Computed values

Within r2SCAN meta-GGA, a Zn atom (bonded to 4 O; 2.56 Å from the defect) at an O vacancy (charge +2; the missing O was bonded to 2 In and 2 Zn; nearest metals In at 2.5 Å, Zn at 2.6 Å, Zn at 2.6 Å, Zn at 2.6 Å and In at 2.7 Å) in a-InGaZnO (In:Ga:Zn = 5:1:6) (remark: such values missed their lab check; a learned potential made the glass) is found to have a C_Q(⁶⁷Zn) of 13.7 MHz and an asymmetry parameter of the nuclear quadrupole interaction of 0.35.